DFT (r2SCAN) gives ScAsS₂ in No. 1 a hole eff. mass (directional harmonic avg.) of 0.769 m_0, an arithmetic mean of the Voigt and Reuss shear moduli of 16.39 GPa, a polycrystalline Young's modulus (Hill) of 41.61 GPa, a Hill-averaged Poisson ratio of 0.270 and a polycrystalline longitudinal sound velocity of 4.053 km/s.
DFT (PBEsol) gives Ga2AlBSb4 in I-42m a hole eff. mass (directional harmonic avg.) of 0.106 m_0, an arithmetic mean of the Voigt and Reuss shear moduli of 37.87 GPa, a polycrystalline Young's modulus (Hill) of 94.39 GPa, an elastic modulus C11 of 99.70 GPa and an elastic modulus C12 of 44.06 GPa.
DFT (PBEsol) gives ordered CuAlSe₀.₅S₀.₅Te in No. 5 a hole eff. mass (directional harmonic avg.) of 0.304 m_0, an arithmetic mean of the Voigt and Reuss shear moduli of 27.91 GPa, a polycrystalline Young's modulus (Hill) of 73.54 GPa, a Hill-averaged Poisson ratio of 0.317 and a polycrystalline longitudinal sound velocity of 4.598 km/s.
mBEEF predicts that ordered AlAs₀.₂Sb₀.₈ in No. 160 has a hole eff. mass (directional harmonic avg.) of 0.229 m_0.
DFT (PBEsol) gives AlLaSeS in No. 6 a hole eff. mass (directional harmonic avg.) of 0.880 m_0, an arithmetic mean of the Voigt and Reuss shear moduli of 40.64 GPa, a polycrystalline Young's modulus (Hill) of 99.93 GPa, a highest phonon frequency at q = 0 for the cell used in the calculation of 366.6 cm⁻¹, a Hill-averaged Poisson ratio of 0.230 and a polycrystalline longitudinal sound velocity of 4.721 km/s.
DFT (r2SCAN) gives AlGaSc₄N₆ in No. 38 a hole eff. mass (directional harmonic avg.) of 0.348 m_0.
DFT (PBEsol) gives Ba3ZrSnPbO9 in P3m1 (remark: doubtful) a hole eff. mass (directional harmonic avg.) of 1.135 m_0.
LAK predicts that Cs4BeSb2 in R-3m has a hole eff. mass (directional harmonic avg.) of 1.337 m_0.